Computed values

| Compound | Symmetry | System | Theory | Remark | Result |
|---|---|---|---|---|---|
| TiNbV2N4 | P3m1 | -4.5% biaxial strain in the (0001) plane | LDA | - | density of states within about 0.2 eV of the Fermi energy 0.559 states/eV per atom; E(ε) − E(0) 93.74 meV atom⁻¹; mean in-plane normal stress in the tension-positive convention -10.09 GPa |
| Ge3Hf3N8 | Pm | - | PET-OMat-S (machine-learned potential) | without LO-TO splitting | top zone-centre optical mode 850 cm⁻¹ |